DFT results

second transition state in the aqueous cleavage of the Si-N bond of Si(NH2)(OH)2-N(SiH3)2 (a cluster model of silicon nitride) by F⁻ with NH4⁺, 3 further explicit waters, etchant at 1 mol/L, its parts already together, associative path; at this point: Si-O forms and H transfer | B3LYP-D4/C-PCM | Si-N distance (bond to the leaving group) 1.796 Å | magnitude of the imaginary frequency 66 cm-1 | Si-O distance (forming bond) 2.735 Å | angle between the forming bond and the bond to the leaving group 90 degrees